First-principles data

## Ga2Sm (P6/mmm)
DFT-r2SCAN results
crystal density: 7.37 g/cm3
energy above the convex hull of competing phases: -67 meV/atom
density of states at the Fermi energy: 0.38 per eV per atom

## LuCsF4 (Cmme)
DFT-r2SCAN results
crystal density: 6.20 g/cm3
atomization energy per atom: 5.32 eV/atom

## CoBC4N4 (C2/c)
DFT-r2SCAN results
crystal density: 2.23 g/cm3
energy above the convex hull of competing phases: 426 meV/atom
atomization energy per atom: 5.91 eV/atom

## W3Te2Br2 (P-1)
r2SCAN+D4 results
crystal density: 8.99 g/cm3
energy above the convex hull of competing phases: 115 meV/atom

## IrOF3 (Cc)
DFT-r2SCAN results
crystal density: 6.66 g/cm3
energy above the convex hull of competing phases: 121 meV/atom
atomization energy per atom: 3.83 eV/atom

## Zn2PdY (Cmcm)
DFT-r2SCAN results
crystal density: 7.47 g/cm3
atomization energy per atom: 3.41 eV/atom
density of states at the Fermi energy: 0.547 per eV per atom

## PdZnAs (P-62m)
DFT-r2SCAN results
crystal density: 8.42 g/cm3
atomization energy per atom: 2.89 eV/atom
density of states at the Fermi energy: 0.45 per eV per atom

## C5H8O4Se3 (P1)
r2SCAN+D3 results
crystal density: 2.42 g/cm3